Computed values

Formula, Symmetry, Case, Theory, Remark, Result
2H-tungsten ditelluride, P63/mmc, "two-dimensional (2D) nanosheet, 2 ML", DFT (LDA), -, energy of cleavage 0.24 J/m2
Ag5CuGe2, Pmm2, -, DFT-PBEsol, -, cell length a 4.583 angstrom; length of lattice vector b 5.695 angstrom; lattice parameter c 4.930 angstrom
In2TeSe, P4/mmm, "neutral Se-on-In antisite (next to 4 Se and 2 Te), 32-atom host supercell, chemical potentials taken from the elemental phases", DFT-PBE, -, ΔEf 0.89 eV
Pb2SSe, R-3m, "(11-20) surface, 6.5 Å film", DFT-PBEsol, doubtful: it includes the strain energy of another functional's geometry, E_surf 0.63 J/m2
Sr2Br3I, P-6m2, -, PET-OMAD-S (machine-learned potential), -, mean atomic volume 47.6 A^3/atom
MgBC, P-6m2, -, DFT-PBEsol, -, electronic density of states near the Fermi level (within about 0.4 eV) 0.166 states/eV per atom
Ti3GaAl2, P2/m, -, MACE-MPA-0 (machine-learned potential), without LO-TO splitting, highest-frequency Γ mode without LO–TO splitting 309 1/cm
SnGeSeTe, R3m, "(11-20) slab, 8.4 Å thick", DFT-r2SCAN, -, electron affinity χ 4.00 eV
Cr, -, "(001) film, about 10 Å thick, with Mn for the outermost Cr", WC, doubtful, workfunction 4.08 eV
Ag3Cr3Se2STe3, Cm, -, HSEsol, "doubtful: the step to a band edge, which was taken from another method's bands, may not hold here", calculated energy band gap 0.22 eV
yttrium orthoaluminate, R-3c, "(11-20) slab, 8.0 Å thick", DFT-PBE, -, avg. NN distance rNN 1.948 angstrom; extent of the slab's atomic coordinates along the surface normal 7.210 angstrom; shortest interatomic distance 1.839 angstrom
YNbO4, P21, "(001) surface, 10.6 Å film", DFT-PBE, -, electron affinity χ 0.89 eV
Hf3TiC4, Pm-3m, "B dopant on a C site (next to 4 Hf and 2 Ti), substitution level 1/16", DFT-r2SCAN, -, cell length a 4.582 angstrom; average nearest-neighbor distance at the 6-coordinate dopant site 2.326 angstrom; volume change per atom 0.646 %
InAlO3, R3c, -, DFT-PBEsol, -, total (electronic + ionic) dielectric constant 13.4
Ca2SeTe, R3m, "(11-20) surface, 4.7 Å film", HSE06@PBE, -, calculated energy band gap 3.31 eV
NbWSSe3, P3m1, "neutral missing Nb atom, 24-atom host supercell, chemical potentials taken from the elemental phases", DFT-r2SCAN, doubtful: it includes the strain energy of another functional's geometry, ΔEf 4.89 eV